[r²SCAN] TaRhGe (P-6m2): field gradient Vzz (Ta) = -22.5 ×10²¹ V/m², field gradient's asymmetry (Ta) = 0.00, quadrupole coupling size (Ta) = 1723 MHz, highest NQR line (Ta) = 369 MHz, field gradient Vzz (Rh) = 2.60 ×10²¹ V/m², field gradient's asymmetry (Rh) = 0.00
[r²SCAN] CuRh(SO₄)₂ (C2/m): field gradient Vzz (S) = -1.19 ×10²¹ V/m², field gradient's asymmetry (S) = 0.14, quadrupole coupling size (S) = 1.99 MHz, highest NQR line (S) = 0.998 MHz
[r²SCAN] L12 Cu₃Ag (Pm-3m): field gradient Vzz (Cu) = 0.50 ×10²¹ V/m², field gradient's asymmetry (Cu) = 0.00, quadrupole coupling size (Cu) = 2.65 MHz, highest NQR line (Cu) = 1.32 MHz, field gradient Vzz (Ag) = 0.00 ×10²¹ V/m²
[r²SCAN] BaBiO(AsO₄) (P-1): field gradient Vzz (Ba) = 6.93 ×10²¹ V/m², field gradient's asymmetry (Ba) = 0.59, quadrupole coupling size (Ba) = 39.5 MHz, highest NQR line (Ba) = 20.9 MHz, field gradient Vzz (Bi) = -82.4 ×10²¹ V/m², field gradient's asymmetry (Bi) = 0.41
[r²SCAN] Sc2RuGeSi (C2/m): field gradient Vzz (Ru) = 3.75 ×10²¹ V/m², field gradient's asymmetry (Ru) = 0.42, quadrupole coupling size (Ru) = 41.7 MHz, highest NQR line (Ru) = 12.1 MHz, field gradient Vzz (Ge) = 8.92 ×10²¹ V/m², field gradient's asymmetry (Ge) = 0.02
[r2SCAN+U] BaMo₃(BO₃)₄ (C2): field gradient Vzz (Ba) = -9.97 ×10²¹ V/m², field gradient's asymmetry (Ba) = 0.63, quadrupole coupling size (Ba) = 56.9 MHz, highest NQR line (Ba) = 30.3 MHz
[r2SCAN+U] Na₂CaVO(PO₄)₂ (Pnma): field gradient Vzz (Na) = -1.04 ×10²¹ V/m², field gradient's asymmetry (Na) = 0.48, quadrupole coupling size (Na) = 2.61 MHz, highest NQR line (Na) = 1.35 MHz, field gradient Vzz (Ca) = -3.41 ×10²¹ V/m², field gradient's asymmetry (Ca) = 0.63
[r²SCAN] La₆Ge₂VS₁₄ (P3): field gradient Vzz (V) = 0.061 ×10²¹ V/m², field gradient's asymmetry (V) = 0.01, quadrupole coupling size (V) = 0.077 MHz, highest NQR line (V) = 0.016 MHz